DFT results

[PBEsol] CoPt2Cu3 [P3m1]: mean density of states in a window of roughly ±0.4 eV centred on EF = 0.697 states/eV per atom, spin polarisation near the Fermi level = -47.55 %, highest spin moment of any atom = 1.750 μ_B
[LDA] CoNiAl2 [P4/mmm, no. 123]: mean density of states in a window of roughly ±0.4 eV centred on EF = 0.568 states/eV per atom, spin polarisation near the Fermi level = 0.20 %, highest spin moment of any atom = 0.373 μ_B
[AM05] Ca3La3Pb2 [R-3m], 2 + 2 superlattice: mean density of states in a window of roughly ±0.4 eV centred on EF = 0.832 states/eV per atom
[PBE] Zr2CN [P-6m2, no. 187]: mean density of states in a window of roughly ±0.4 eV centred on EF = 0.263 states/eV per atom